Computed values

crystal & space group & system & functional & remark & formation enthalpy [eV] \\
\hline
Nb$_{3}$Ru$_{5}$B$_{2}$ & P4/mbm & neutral Nb$_\text{Ru}$ (4-fold site), 40-atom cell, from the pure elements & r2SCAN meta-GGA & - & 1.99 \\
HfTi5AlC3 & R3m & neutral Ti interstitial, 40-atom cell, from the pure elements & r2SCAN meta-GGA & - & 4.09 \\
YTi$_{2}$Pd$_{9}$ & P4/mmm & neutral Ti$_\text{Pd}$ (site 2 of 4), 24-atom cell, from the pure elements & r2SCAN+SOC & doubtful: it includes the strain energy of another functional's geometry & 1.03 \\
Si$_{7}$GeSn$_{6}$ & Imm2 & neutral Sn$_\text{Si}$ (site 5 of 7), 28-atom cell, from the pure elements & HSE06 hybrid DFT & doubtful: it includes the strain energy of another functional's geometry & 0.08 \\
Ca2AgO6I & R3 & neutral Li interstitial, 30-atom cell, from the pure elements & DFT-LDA & doubtful: it includes the strain energy of another functional's geometry & -1.88 \\
Hf6PtIn2 & P-62m & neutral In vacancy, 27-atom cell, from the pure elements & r2SCAN+D3(BJ) & - & 3.01 \\
VRu$_{2}$Ga & Fm-3m & neutral Ru$_\text{Ga}$, 32-atom cell, from the pure elements & DFT (PBEsol) & - & 2.48 \\
Pb$_{3}$CdSn$_{2}$S$_{6}$ & P-1 & neutral Vac$_\text{S}$ (next to 4 Pb and 2 Sn), 36-atom cell, from the pure elements & PET-OMAD-S (machine-learned potential) & - & 1.91 \\
ordered Sn$_{0.125}$Si$_{0.375}$Ge$_{0.5}$ & Fmm2 & neutral Sn$_\text{Ge}$ (site 4 of 4), 32-atom cell, from the pure elements & DFT-LDA & - & 0.44 \\
LaYMn$_{4}$Si$_{4}$ & P4/mmm & neutral Si$_\text{Mn}$, 30-atom cell, from the pure elements & HSE06 hybrid DFT & doubtful: it includes the strain energy of another functional's geometry & 0.01 \\
Ga$_{3}$AlP$_{3}$Sb & Pmm2 & neutral Vac$_\text{Ga}$ (site 1 of 3), 32-atom cell, from the pure elements & MACE-MPA-0 (machine-learned potential) & - & 1.59 \\
CoNiGe$_{4}$ & Fmmm & neutral Ge$_\text{i}$, 24-atom cell, from the pure elements & r2SCAN meta-GGA & - & 3.52 \\
BaV$_{2}$F$_{6}$ & P-31m & neutral Va$_\text{F}$, 27-atom cell, from the pure elements & HSE06 hybrid DFT & not the ground state; doubtful: it includes the strain energy of another functional's geometry & 6.12 \\
ordered GaP$_{0.5}$Sb$_{0.5}$ & P1 & neutral Vac$_\text{Ga}$ (site 3 of 4), 32-atom cell, from the pure elements & PET-OMat-S (machine-learned potential) & - & 1.99 \\
Ga$_{8}$N$_{7}$P & Cm & neutral Vac$_\text{Ga}$ (site 2 of 6), 32-atom cell, from the pure elements & MS1 & doubtful: it includes the strain energy of another functional's geometry & 3.71 \\
YRuRh$_{2}$C & P4/mmm & neutral Ru$_\text{Rh}$, 30-atom cell, from the pure elements & PET-OMat-S (machine-learned potential) & - & 0.51 \\
Ti$_{10}$CuSb$_{5}$ & C2 & neutral H$_\text{i}$, 32-atom cell, from the pure elements & r2SCAN meta-GGA & - & -0.36 \\
Hf$_{4}$NbC$_{2}$N$_{3}$ & C2/m & neutral Vac$_\text{N}$ (next to 6 Hf), 30-atom cell, from the pure elements & DFT (PBEsol) & doubtful: two programs disagree under PBEsol & 3.43 \\
NaBaTa$_{2}$O$_{6}$ & Cmmm & neutral Vac$_\text{O}$ (site 2 of 2), 30-atom cell, from the pure elements & MACE-MPA-0 (machine-learned potential) & - & 6.59 \\
HfNi$_{4}$Al$_{3}$ & P4/mmm & neutral Al$_\text{Hf}$, 32-atom cell, from the pure elements & r2SCAN+SOC & - & -0.10 \\
SrLaPSe & R3m & neutral Vac$_\text{P}$, 28-atom cell, from the pure elements & SevenNet-l3i5 (machine-learned potential) & - & 2.85 \\
VP$_{2}$O$_{7}$ & P1 & neutral Va$_\text{O}$ (site 1 of 4), 40-atom cell, from the pure elements & r2SCAN+D3(BJ)-ATM & doubtful: it includes the strain energy of another functional's geometry & 2.68 \\
Fr$_{4}$ZnP$_{2}$ & R-3m & neutral Vac$_\text{Fr}$ (6-fold site), 28-atom cell, from the pure elements & TM & doubtful: it includes the strain energy of another functional's geometry & 1.64 \\
Rh4CuZn3 & I4/mmm & neutral Cu vacancy, 32-atom cell, from the pure elements & BEEF-vdW & doubtful: it includes the strain energy of another functional's geometry & 1.23 \\
YAlSn2 & P4/mmm & neutral H interstitial, 32-atom cell, from the pure elements & r2SCAN+D3(BJ)-ATM & doubtful & 0.80 \\
MgHfTi$_{2}$O$_{7}$ & C2 & neutral Vac$_\text{O}$ (site 2 of 4), 33-atom cell, from the pure elements & HSE06 hybrid DFT & - & 6.23 \\
Ca$_{3}$YHf$_{2}$As$_{6}$ & C2/m & neutral Vac$_\text{Hf}$, 36-atom cell, from the pure elements & vdW-DF-cx & doubtful: it includes the strain energy of another functional's geometry & 6.12 \\
ZnInF$_{5}$ & C2/c & neutral He$_\text{i}$, 28-atom cell, from the pure elements & DFT (PBEsol) & - & 0.36 \\
Ba$_{2}$Pd$_{3}$Ga$_{4}$Sn & C222 & neutral Vac$_\text{Pd}$ (5-fold site), 30-atom cell, from the pure elements & MACE-MPA-0 (machine-learned potential) & - & 1.72 \\
ordered ZnS$_{0.75}$Te$_{0.25}$ & R3m & neutral Vac$_\text{S}$ (site 1 of 3), 32-atom cell, from the pure elements & DFT-LDA & doubtful: it includes the strain energy of another functional's geometry & 4.31 \\
Na$_{2}$AgSbBr$_{6}$ & R3 & neutral Vac$_\text{Ag}$, 40-atom cell, from the pure elements & r2SCAN meta-GGA & - & 0.93 \\
Y2Pt3ZnGa4 & P-4m2 & neutral Y vacancy, 30-atom cell, from the pure elements & BEEF-vdW & doubtful: it includes the strain energy of another functional's geometry & 3.52 \\